Crystal	Symmetry	Case	Method	Calculated VBM–CBM gap [eV]
MgPb$_2$SnTe$_4$	#12	-	HSE06 hybrid DFT	0.67
LuScN2	Cmmm	-	HSE06 hybrid DFT	0.83
KTaAs$_2$	#122	(001)-plane biaxial strain: +1.6%, cell clamped out of plane	DD-r²SCANH	0.99
Al2Ge2O7	C2/m	-	DFT (PBEsol)	3.66